According to PBEsol+D3(BJ), a P<sub>S</sub> center (next to 1 Cu and 3 In) in CuInS<sub>2</sub> (copper indium sulfide) [#160] (substituted fraction x = 1/14) (remark: doubtful: it includes the strain energy of another functional's geometry) has a substitution energy E<sub>sub</sub> of 0.78 eV.

At the LDA level, a (100) slab of BaAu<sub>2</sub>Sn<sub>2</sub> [#129] (7.1 Å slab) (remark: doubtful: it includes the strain energy of another functional's geometry) shows a surface energy γ of 1.01 J/m^2.

According to r²SCAN+D3(BJ), Pt8TeSe7 [R3m] has a DOS near E<sub>F</sub> (about ±0.4 eV) of 0.472 states/eV per atom and a ΔH<sub>mix</sub> relative to PtTe (R-3m) and PtSe (R-3m) of -0.494 meV/atom.

At the PBEsol level, a Mo<sub>As</sub> center in NaMgAsO<sub>4</sub> [#82] (substituted fraction x = 1/5) shows a substitution energy E<sub>sub</sub> of -0.47 eV.